{"formula": "GaAl3N2P2", "sg": "P3m1", "case": "+3% biaxial strain in the (0001) plane", "xc": "DFT-PBEsol", "min. optical phonon freq. at Γ (imag. as negative) [1/cm]": 78.62}
{"formula": "scandium monotelluride (ScTe)", "sg": "P6_3/mmc", "case": "-0.8% biaxial strain in the (0001) plane", "xc": "DFT-r2SCAN", "min. optical phonon freq. at Γ (imag. as negative) [1/cm]": 75.19}
{"formula": "α-oxygen (O)", "case": "at 1.5 GPa", "xc": "r²SCAN+D3(BJ)", "min. optical phonon freq. at Γ (imag. as negative) [1/cm]": 162.8}
{"formula": "CdAl2SeTe3", "sg": "P1", "case": "on the lattice of ZnAl2SeTe3", "xc": "DFT-r2SCAN", "min. optical phonon freq. at Γ (imag. as negative) [1/cm]": 53.70}
{"formula": "beta-V2O5", "sg": "P21/m", "case": "+1.2% uniaxial strain along [100]", "xc": "PET-MAD-S 1.6+D3(BJ) (machine-learned potential)", "min. optical phonon freq. at Γ (imag. as negative) [1/cm]": 93.10}
{"formula": "GaAl3As2PSb", "sg": "Pm", "case": "-1% biaxial strain in the (001) plane", "xc": "DFT-HSE06", "min. optical phonon freq. at Γ (imag. as negative) [1/cm]": 57.94}
{"formula": "Si3GeC6", "sg": "Cm", "case": "-1.5% biaxial strain in the (100) plane", "xc": "PET-MAD-S 1.6 (machine-learned potential)", "min. optical phonon freq. at Γ (imag. as negative) [1/cm]": 183.7}
{"formula": "Sr3Al2As4", "sg": "C2/c", "case": "at 0.5 GPa", "xc": "DFT-r2SCAN", "min. optical phonon freq. at Γ (imag. as negative) [1/cm]": 57.56, "direction-averaged optical dielectric constant": 7.997, "directionally averaged long-wavelength refractive index": 2.828}
{"formula": "quaternary Heusler MnCoNiSn", "sg": "F-43m", "case": "+1% biaxial strain in the (001) plane, other dimensions held", "xc": "DFT-HSE06", "min. optical phonon freq. at Γ (imag. as negative) [1/cm]": 178.7}
{"formula": "KAg3TiSe4", "sg": "P-43m", "xc": "DFT-r2SCAN", "min. optical phonon freq. at Γ (imag. as negative) [1/cm]": 33.03, "direction-averaged optical dielectric constant": 5.121, "directionally averaged long-wavelength refractive index": 2.263, "optical anisotropy Δn (ne − no)": 0.000}
{"formula": "NbRh3Ga2", "sg": "P4/mmm", "xc": "DFT-PBEsol", "min. optical phonon freq. at Γ (imag. as negative) [1/cm]": 96.34}
{"formula": "InGaNAs", "sg": "R3m", "xc": "DFT-PBEsol", "min. optical phonon freq. at Γ (imag. as negative) [1/cm]": 31.86}